Calculated properties

Formula  System  Theory  Remark  Initial-state Zn 1s binding-energy shift (relative to its element's mean in the defect-free film) [eV]  Initial-state Zn 1s binding-energy shift (relative to the same atom without the defect) [eV]
amorphous In-Ga-Zn oxide (In:Ga:Zn = 2:1:3)  Zn atom (bonded to 4 O; 3.77 Å from the defect) at an O vacancy with one H 3.7 Å away (charge +1; as H on metal; the missing O was bonded to 3 In and 2 Zn; the metals nearest to the vacant site are Zn at 2.2 Å, In at 2.2 Å, In at 2.3 Å, In at 2.5 Å and Zn at 2.5 Å)  r²SCAN  not checked against measurements; a learned potential made the glass; without the cell's charged background, about 0.2 eV higher per unit of positive charge; with the core hole its sign may differ  0.01  0.11